rhombohedral aluminum carbide (space group R-3m), +2.4% isotropic strain within the (11-20) plane; r2SCAN meta-GGA (remark: doubtful); me*: 0.35 m_e
orthorhombic Pb3ZrHf2O9 (space group Cmm2); PBE+rVV10L; me*: 0.33 m_e
monoclinic Li2AsPS6 (space group Cm), under biaxial strain of +3% in the (100) plane, other dimensions fixed; DFT (PBE); me*: 2.21 m_e
cubic antiperovskite Na3OCl, with the lattice vectors of Na3OBr; DFT (PBE); me*: 0.36 m_e
monoclinic CdHg2Te3 (space group C2), uniaxial strain ∥ [100]: -0.75%; DFT (PBEsol) (remark: doubtful); me*: 0.27 m_e
rhombohedral PbZnSeTe (space group R3m); DFT (PBE); me*: 0.46 m_e
rhombohedral ordered In0.5Al0.5N (space group R3m); DFT (PBE); me*: 0.11 m_e
rhombohedral Mg2TiGeO6 (space group R3); DFT (PBE); me*: 1.40 m_e
BaSnTi2O6 (space group P4mm); DFT (PBE); me*: 0.88 m_e
tetragonal ordered Hf0.25Zr0.75O2 (space group P-42m); DFT (PBEsol); me*: 0.78 m_e
tetragonal digallium pentatelluride (space group I4/m); DFT (PBEsol); me*: 0.15 m_e
YGaAl4N6 (space group Cm); revPBE; me*: 0.27 m_e
Mg5S4Se (space group I-4m2); PBEsol+D3(BJ); me*: 0.24 m_e
monoclinic ScGa2AlS6 (space group Cm), at 3 GPa; DFT (PBE); me*: 0.47 m_e
trigonal titanium dioxide (space group P3221), -1.5% isotropic strain within the (0001) plane; DFT (PBEsol); me*: 1.16 m_e [expt.: unstrained TiO2 (anatase, I41/amd): electron mass 1 m_e (approximate)]
Mg2PBr (space group R3m), -1% biaxial strain in the (11-20) plane; DFT (PBE); me*: 0.19 m_e
tetragonal ordered Ba0.5Sr0.5HfO3 (space group P4/mmm); SCAN; me*: 0.48 m_e
CaSrTi2O6 (space group Amm2), -2% biaxial strain in the (001) plane; r2SCAN+D3(BJ)-ATM; me*: 0.64 m_e
tetragonal Ba2ZrSnO6 (space group P4/mmm); r2SCAN meta-GGA; me*: 0.32 m_e
trigonal ordered Ga0.5Sc0.5N (space group P3m1); DFT (PBEsol); me*: 0.20 m_e
trigonal Zn6S3Se2Te (space group P3m1); DFT (PBE) (remark: doubtful: the gap is so narrow that the bands may be inverted); me*: 0.11 m_e
monoclinic TaNbO5 (space group Pm); DFT (PBEsol) (remark: doubtful); me*: 0.51 m_e
Bi2S3, sheet, +2% biaxial strain in its plane; DFT (PBEsol); me*: 0.20 m_e
hexagonal silica (space group P6222), uniaxial strain ∥ [1-100]: +1.5%; DFT (PBEsol); me*: 0.52 m_e [expt.: SiO2 (amorphous): electron mass 0.5 m_e (film, tunnelling effective mass, thermally grown thin oxide, Fowler-Nordheim tunnelling)]
trigonal GeBi2Sb2S7 (space group P3m1); DFT-LDA; me*: 0.21 m_e
monoclinic ordered Mg0.75Zn0.25Se (space group C2/m); DFT (PBEsol); me*: 0.26 m_e
trigonal Sn3SSe5 (space group P3m1); DFT-LDA; me*: 0.26 m_e
tetragonal Sr2TiSnO6 (space group P4/mmm); DFT (PBEsol) (remark: doubtful); me*: 0.64 m_e
monoclinic Co2SbAsS2 (space group P21), +1.6% isotropic strain within the (001) plane; DFT (PBE) (remark: doubtful); me*: 0.59 m_e
rhombohedral ordered Ge2Sn0.5Si0.5N4 (space group R3m), +0.5% isotropic strain within the (0001) plane; revPBE; me*: 0.19 m_e
HfGe3O8 (space group Immm), on the lattice of TiGe3O8; DFT (PBE) (remark: doubtful); me*: 0.28 m_e
tetragonal ordered Ba0.5Sr0.5ZrO3 (space group P4/mmm), under biaxial strain of -4.5% in the (001) plane, other dimensions fixed; DFT-LDA; me*: 0.44 m_e